Calculated properties

Formula, Symmetry, Case, Theory, Remark, Heat of formation [eV/atom]
LaScAl2O6, P4/mmm, -, DFT-LDA, doubtful: it includes the strain energy of another functional's geometry, -3.4
K2SrPbI6, Fm-3m, -, r2SCAN meta-GGA, -, -1.5
Mn3Fe9NiPt2, Cm, -, MACE-MPA-0 (machine-learned potential), -, 0.1
TaNb5N6, Amm2, -, optB88-vdW, doubtful: it includes the strain energy of another functional's geometry, -1.4
La4Pd3Rh, P-1, P1 order with 50% unlike pairs, DFT (PBEsol), -, -0.8
Ca2Li2STeF2, P4mm, -, DFT-LDA, -, -2.5
CoNiAg6, Cmmm, -, PET-OMat-S (machine-learned potential), -, 0.2
AgGa2PSe2, I-4m2, -, r2SCAN meta-GGA, -, -0.5